Computed values

Within SevenNet-l3i5 (machine-learned potential), CrNi3Se2S2 (space group Cmm2) is found to have a shear modulus (Hill average) of 14.79 GPa, a Young's modulus (Hill average) of 38.99 GPa, a Poisson's ratio (Hill average) of 0.318, a longitudinal speed of sound in a polycrystal of 3.255 km/s, a transverse speed of sound in a polycrystal of 1.681 km/s and an elastic Debye temperature of 214.4 K. Within MACE-MPA-0 (machine-learned potential), Ni7Mn (space group P4/mmm, No. 123) is found to have a shear modulus (Hill average) of 95.78 GPa, a Young's modulus (Hill average) of 247.5 GPa, a highest zone-centre vibration of the computed cell of 284.1 cm⁻¹, a Poisson's ratio (Hill average) of 0.292, a longitudinal speed of sound in a polycrystal of 6.134 km/s and a transverse speed of sound in a polycrystal of 3.326 km/s. Within r2SCAN+D3(BJ), C6H5FN2 (space group P-1, No. 2) is found to have a shear modulus (Hill average) of 5.41 GPa, a Young's modulus (Hill average) of 14.16 GPa and a Poisson's ratio (Hill average) of 0.310. RhZnSi2 (space group Pmmn, No. 59) was studied in PET-OMat-S (machine-learned potential), where its shear modulus (Hill average) equals 23.40 GPa, its Young's modulus (Hill average) equals 66.10 GPa, its Poisson's ratio (Hill average) equals 0.412, its longitudinal speed of sound in a polycrystal equals 4.991 km/s, its transverse speed of sound in a polycrystal equals 1.927 km/s and its elastic Debye temperature equals 265.1 K. CaAg2Br4 (space group C2/m, No. 12) was studied in r2SCAN, where its shear modulus (Hill average) equals 6.66 GPa, its Young's modulus (Hill average) equals 18.18 GPa, its Poisson's ratio (Hill average) equals 0.365, its longitudinal speed of sound in a polycrystal equals 2.628 km/s and its transverse speed of sound in a polycrystal equals 1.212 km/s. CaMgTl2Al (space group I-4m2) was studied in MACE-MPA-0 (machine-learned potential), where its shear modulus (Hill average) equals 6.49 GPa, its Young's modulus (Hill average) equals 18.38 GPa, its elastic constant C11 equals 40.36 GPa, its elastic constant C12 equals 38.38 GPa, its elastic constant C13 equals 30.15 GPa and its elastic constant C33 equals 51.22 GPa. IrRuTaMg (space group F-43m, No. 216) was studied in MACE-MPA-0 (machine-learned potential), where its shear modulus (Hill average) equals 102.5 GPa, its Young's modulus (Hill average) equals 268.0 GPa, its elastic constant C11 equals 342.2 GPa, its elastic constant C12 equals 176.6 GPa, its elastic constant C44 equals 118.2 GPa and its Poisson's ratio (Hill average) equals 0.307. ThNa2As2 (space group P-3m1, No. 164) was studied in MACE-MPA-0 (machine-learned potential), where its shear modulus (Hill average) equals 24.98 GPa, its Young's modulus (Hill average) equals 63.71 GPa, its elastic constant C11 equals 87.34 GPa, its elastic constant C12 equals 36.18 GPa, its elastic constant C13 equals 31.44 GPa and its elastic constant C33 equals 60.32 GPa. Within SevenNet-0 (machine-learned potential), Ge6SiO8 (space group F-43m, No. 216) is found to have a shear modulus (Hill average) of 19.02 GPa, a Young's modulus (Hill average) of 48.32 GPa, an elastic constant C11 of 54.33 GPa, an elastic constant C12 of 25.39 GPa, an elastic constant C44 of 22.84 GPa and a Poisson's ratio (Hill average) of 0.270. SnNiCl6 (space group R-3, No. 148) was studied in SevenNet-0 (machine-learned potential), where its shear modulus (Hill average) equals 18.68 GPa, its Young's modulus (Hill average) equals 42.93 GPa, its elastic constant C11 equals 35.24 GPa, its elastic constant C12 equals 0.76 GPa, its elastic constant C13 equals 15.94 GPa and its elastic constant C33 equals 69.64 GPa. Within PET-MAD-S 1.6 (machine-learned potential), Mg4HgSSe4 (space group R3m, No. 160) is found to have a shear modulus (Hill average) of 17.24 GPa, a Young's modulus (Hill average) of 46.30 GPa, an elastic constant C11 of 76.67 GPa, an elastic constant C12 of 37.43 GPa, an elastic constant C13 of 32.52 GPa and an elastic constant C33 of 82.75 GPa. Within EAM (force field), PdCo2Fe9 (space group P4/mmm, No. 123) is found to have a shear modulus (Hill average) of 73.10 GPa, a Young's modulus (Hill average) of 193.3 GPa, an elastic constant C11 of 314.6 GPa, an elastic constant C12 of 79.07 GPa, an elastic constant C13 of 156.5 GPa and an elastic constant C33 of 220.5 GPa. Within PET-MAD-S 1.6 (machine-learned potential), BiSr4Br5 (space group C2/m, No. 12) is found to have a shear modulus (Hill average) of 9.30 GPa, a Young's modulus (Hill average) of 23.12 GPa, a Poisson's ratio (Hill average) of 0.243, a longitudinal speed of sound in a polycrystal of 2.572 km/s, a transverse speed of sound in a polycrystal of 1.499 km/s and an elastic Debye temperature of 146.7 K. Within PET-MAD-S 1.6 (machine-learned potential), ZrGe3 (space group Cmcm, No. 63) is found to have a shear modulus (Hill average) of 62.11 GPa, a Young's modulus (Hill average) of 154.9 GPa, a Poisson's ratio (Hill average) of 0.247, a longitudinal speed of sound in a polycrystal of 5.144 km/s, a transverse speed of sound in a polycrystal of 2.982 km/s and an elastic Debye temperature of 373.4 K. SnGeO4 (space group I41/amd) was studied in PBEsol, where its shear modulus (Hill average) equals 74.94 GPa, its Young's modulus (Hill average) equals 198.5 GPa, its elastic constant C11 equals 321.2 GPa, its elastic constant C12 equals 75.57 GPa and its elastic constant C13 equals 131.5 GPa. Cu3Li (space group Pm-3m, No. 221) was studied in r2SCAN, where its shear modulus (Hill average) equals 42.21 GPa, its Young's modulus (Hill average) equals 112.0 GPa, its elastic constant C11 equals 135.1 GPa, its elastic constant C12 equals 94.64 GPa, its elastic constant C44 equals 68.69 GPa and its Poisson's ratio (Hill average) equals 0.327.